| formula | case | theory | remark | result |
|---|---|---|---|---|
| a-TiO₂ (4.1 OH/nm²) | reaction O-H* + Hf(NMe2)4 → O-Hf(NMe2)3* + HNMe2 (Hf(NMe2)4 = tetrakis(dimethylamido)hafnium) at a full inhibitor layer of trimethoxy(propyl)silane (bound by Si(nPr)(OMe)3 + H* → SiC5H13O2* + CH4O; 2.0 per nm²), less one molecule per cell,, supercell area of 1.46 nm² | rev-vdW-DF2//r2SCAN+rVV10 | not checked against measurements; one patch of a glass that a learned potential made | ΔE_rxn (separated reactants → adsorbed products) -2.00 eV; ΔEr for non-interacting reactants going to non-interacting products -1.55 eV |
| N(CH₃)₃ loss from AlH₂(N(CH₃)₃)* to give AlH₂* + N(CH₃)₃* on copper (111) | - | rev-vdW-DF2 | this method puts whole depositions too far uphill | energy change of the surface reaction, each species adsorbed on its own 0.42 eV |
| SiH₃OH* → SiH₃* + OH* on Mo(111) | - | RPBE//rev-vdW-DF2 | not checked against measurements | energy change of the surface reaction, each species adsorbed on its own -1.35 eV |
| the reaction BCl* → B* + Cl* on Ru(0001) | - | rev-vdW-DF2 | not checked against measurements | energy change of the surface reaction, each species adsorbed on its own -0.36 eV |
| a-HfO₂ (6.7 OH/nm²) | reaction [C4H4N]* + Hf(NMe2)4 → NMe2* + [C4H4N]Hf(NMe2)3 (Hf(NMe2)4 = tetrakis(dimethylamido)hafnium) at a full inhibitor layer of pyrrole (bound by pyrrole + OH* → C4H4N* + H2O; 3.3 per nm²), supercell area of 1.19 nm² | ωB97M-V//r2SCAN+rVV10 | not checked against measurements; one patch of a glass that a learned potential made; other bonds change too | ΔEr for non-interacting reactants going to non-interacting products 0.16 eV |
| the reaction WOF3* → WOF2* + F* on W(110) | - | RPBE//rev-vdW-DF2 | this method puts whole depositions too far uphill | energy change of the surface reaction, each species adsorbed on its own 0.14 eV |
| CH₃C(C)(CH₂)NH₂* → CH₃C(CH₂)NH₂* + C* on the Mo/N-terminated β-Mo₂N(001) surface | - | RPBE//rev-vdW-DF2 | not checked against measurements | energy change of the surface reaction, each species adsorbed on its own -0.24 eV |
| α-cristobalite SiO₂(101) at a single-silanol coverage of 4.9 groups/nm² | etch step (*O)3Sn(OH) + HF(g) → (*O)3SnF + H2O(g) (HF replacing OH; Sn in place of the reacting Si atom), in-plane cell area of 1.63 nm² | HSE06-D3(BJ)//r2SCAN+rVV10 with a ωB97M-V cluster correction | not checked against measurements | ΣE(isolated products) − ΣE(isolated reactants) -0.11 eV; energy of the adsorbed products relative to the separated reactants -0.80 eV; energy required to desorb the volatile reaction product 0.69 eV |
| the reaction cyclo[CH(O)CHCHCHCHCH]* + O* → cyclo[CCHCH(O)CHCHCH]* + OH* on Ir(211) | - | r2SCAN+rVV10//rev-vdW-DF2 | not checked against measurements | energy change of the surface reaction, each species adsorbed on its own 0.54 eV |
| the reaction CHCHCHC* → CCHCHC* + H* on Rh(111) | - | RPBE//rev-vdW-DF2 | not checked against measurements | energy change of the surface reaction, each species adsorbed on its own -0.23 eV |
| reaction PH₂(a) → PH(a) + H(a) on PtSi(011), Si termination, b < a < c axis convention | - | rev-vdW-DF2 | not checked against measurements | energy change of the surface reaction, each species adsorbed on its own -0.23 eV |
| organosilicate glass (SiCOH) with 25% of the bridging O atoms replaced by CH₂ (Si₃₂C₁₆O₄₈H₃₂ supercell) | reaction Si-O + H2 → Si-H + H-O of one molecule with one Si-O bond, minimum from a search over such bonds | r2SCAN+rVV10 | this method missed its lab check on reaction energies; the glass is a bond-switching model | energy of reaction from the separated gas molecule and glass, negative when energetically favored 0.81 eV |
| reaction Al(CH3CH(CH2)CH3)2(acac)* → Al(CH3CH(CH2)CH3)2* + acac* on Al-terminated RuAl(100) | acac: acetylacetonate | optB88-vdW//rev-vdW-DF2 | this method puts whole depositions too far uphill | energy change of the surface reaction, each species adsorbed on its own 1.65 eV |
| native oxide of tungsten, modeled as amorphous WO₃ with 4.1 OH per nm² | reaction O-H* + Hf(NEtMe)4 → O-Hf(NEtMe)3* + HNEtMe (Hf(NEtMe)4 = tetrakis(ethylmethylamido)hafnium), supercell area of 1.46 nm² | r2SCAN+rVV10 | not checked against measurements; one patch of a glass that a learned potential made | ΔE_rxn (separated reactants → adsorbed products) -2.57 eV; ΔEr for non-interacting reactants going to non-interacting products -1.58 eV; overall reaction energy, separated reactants to separated products (annealed surface) -2.12 eV; byproduct desorption energy, E_des 0.99 eV |
| amorphous Si₃N₄ surface with 4.3 NH₂ nm⁻² and 4.3 NH nm⁻² | reaction Mo(CO)6 → MoC6O6(NH2)* (in which the surface's Si-N bond parts, with what it took from the surface in brackets) at a full inhibitor layer of trichloro(propyl)silane (bound by Si(nPr)Cl3 + H* → SiC3H7Cl2* + HCl; 2.6 per nm²), less one molecule per cell,, supercell area of 1.16 nm² | optB88-vdW//r2SCAN+rVV10 | not checked against measurements; its edge-sharing tetrahedra may be unusually reactive; one patch of a glass that a learned potential made; the slab has a lower form | ΔE_rxn (separated reactants → adsorbed products) 0.20 eV |
| clean GaN(112̄0) surface | reaction Mg(C5H5)2(g) → MgC5H5* + C5H5* (dissociative adsorption; MgC5H5 goes to the Ga atom and C5H5 to the N atom) at two top atoms that surface each other across a trough (bare Ga and bare N), surface supercell of 1.14 nm² | RPBE//r2SCAN+rVV10 | not checked against measurements; one fragment hasn't reached its own site | overall reaction energy, from the separated reactants to the product 1.33 eV |
| H-covered Si(001)-2×1, calculated in a cell of four dimers | reaction H* + H* → H2(g) (recombinative desorption) at the two atoms of one dimer (Si-H and Si-H), surface supercell of 1.18 nm² | RPBE//r2SCAN+rVV10 | not checked against measurements | reaction energy including product desorption 1.84 eV; energy of reaction to the adsorbed products (desorption not included) 1.86 eV; E_des (product) -0.02 eV |